DFT results

Formula, Case, Functional, Remark, Fermi level above the 4H-SiC VBM at which charge states -1 and -2 have equal formation energy [eV], E_C − ε(-1/-2) of 4H-SiC [eV], "E(-1/-2) − E_V, with E_V of amorphous SiO2 [eV]", Trap level (-1/-2) below E_C of a-SiO2 [eV]
C at an interstitial site near the interface between (11-20)-oriented 4H-SiC and its SiO2 overlayer, "0.7 Å into the amorphous SiO2 from interface 2, bonded to 1 C + 1 O at charge +2, bonded to 1 C + 1 O + 1 Si at charge -2", DFT-HSE06, one site in one model; one charge is only metastable; this method missed its lab check, 4.12, -0.99, 6.24, 1.23